At the PBEsol level, zincblende Si0.5Ge0.5 (F-43m, no. 216) (+0.8% (001) biaxial strain) shows a mean atomic volume of 21.4 Å³/atom.
According to PBE+D3(BJ), ordered W0.25Mo0.75S2 (Imm2, no. 44) (+1.6% biaxial strain parallel to (010), zero out-of-plane strain) has a hole effective mass (harmonic mean over directions) of 0.653 mₑ, a strain energy per atom of 7.370 meV/atom and a mean in-plane normal stress in the tension-positive convention of 4.375 GPa.